DFT results

According to r²SCAN, the (102) surface plane of TaCoB (Pnma) has an E_surf of 3.3 J m⁻².
According to r²SCAN, the (001) surface of Ti8N9 (C2/m) has an E_surf of 1.2 J m⁻².
According to r²SCAN, the (110) surface plane of ZrGe₇O₁₆ (P2) has an E_surf of 0.8 J m⁻².
According to r²SCAN, the (001) surface plane of ordered KTa₀.₅Nb₀.₅O₃ (P4mm) (remark: may be polar) has an E_surf of 0.9 J m⁻².
At the r²SCAN level, the (103) surface plane of MoAlSi (I4mm) shows an E_surf of 2.0 J m⁻².
According to r²SCAN, the (001) surface of WAl3 (C2/m) has an E_surf of 1.3 J m⁻².
At the r²SCAN level, the (112̄0) surface plane of Dy₃Os₄Zn₅Al₇ (P6₃/mmc) shows an E_surf of 1.5 J m⁻².
At the r²SCAN level, the (201̄) surface plane of Bi₂TiO₅ (Cm) shows an E_surf of 0.9 J m⁻².
At the r2SCAN+rVV10 level, the (111̄) surface plane of Rh₄SnBi₄Sb₃ (P1) shows an E_surf of 1.1 J m⁻².
According to r²SCAN, the (101̄4) surface plane of Nb₁₅VMn₁₅Be (R3m) (without spin polarization) has an E_surf of 2.9 J m⁻².
At the r²SCAN level, the (001) surface of Y2WO6 (P2/c) shows an E_surf of 1.1 J m⁻².
At the r²SCAN level, the (100) surface plane of Ti₅TcO₁₂ (P4̄2₁m) shows an E_surf of 1.1 J m⁻².
At the r²SCAN level, the (0001) surface plane of ScNi₄Si (P6₃/mmc) (without spin polarization) shows an E_surf of 1.9 J m⁻².
According to r²SCAN, the (010) surface of Ba15GdMgSc15O40 (P1) has an E_surf of 1.0 J m⁻².
According to r2SCAN+rVV10, the (210) surface plane of silver indium disulfide (Pna2₁) has an E_surf of 0.6 J m⁻².
At the r²SCAN level, the (111) surface plane of Sr₂La₄Al₆O₁₆(O₂) (Pm) (remark: perhaps lowered by a distortion) shows an E_surf of 1.5 J m⁻².
According to r²SCAN, the (100) surface plane of TlAg₁₆Ga₇B₈O₃₂ (I4̄) (remark: perhaps lowered by a distortion) has an E_surf of 1.2 J m⁻².
According to r²SCAN, the (111) surface plane of spinel cadmium selenochromite has an E_surf of 0.8 J m⁻².
According to r²SCAN, the (11-20) surface of Si25C23 (P3m1) has an E_surf of 2.4 J m⁻².
According to r²SCAN, the (001) surface plane of BeAl₂Ge₂O₈ (I4₁/acd) has an E_surf of 1.5 J m⁻².
According to r²SCAN, the (013) surface plane of FeCo₂Si₃ (P2₁2₁2₁) has an E_surf of 2.1 J m⁻².
At the r²SCAN level, the (101̄1) surface plane of TlMg₆Zn₇Te₇Se₇ (R3) (remark: may be polar) shows an E_surf of 0.5 J m⁻².
According to r2SCAN+rVV10, the (101̄1) surface plane of Sb₇Te (P3m1) has an E_surf of 0.3 J m⁻².
According to r2SCAN+rVV10, the (0001) surface plane of distrontium nitride (R3̄m) has an E_surf of 0.5 J m⁻².
At the r2SCAN+rVV10 level, the (101) surface of ZnGa2SiAs4 (P-42m) (remark: may be polar) shows an E_surf of 0.9 J m⁻².
According to r²SCAN, the (101̄4) surface plane of LaMg₂Ni₉ (R3̄m) has an E_surf of 1.8 J m⁻².
At the r²SCAN level, the (011̄2) surface plane of Al₄Cr₁₀O₂₁ (R3) (remark: may be polar) shows an E_surf of 2.3 J m⁻².
According to r2SCAN+rVV10, the (0001) surface plane of Ra₆AgS₅ (P3̄m1) has an E_surf of 0.6 J m⁻².
According to r²SCAN, the (101̄3) surface plane of Sr₆HfZr₂Ge₂SiO₁₈ (P3̄) has an E_surf of 1.4 J m⁻².
According to PBEsol, the (110) surface plane of Pt₃Bi₂Sb (Cmcm) has an E_surf of 0.8 J m⁻².
According to r²SCAN, the (101̄4) surface plane of Be₂₇PoS₂₆ (R3m) has an E_surf of 0.7 J m⁻².
At the r²SCAN level, the (130) surface plane of strontium lutetium oxide (Cmcm) shows an E_surf of 1.0 J m⁻².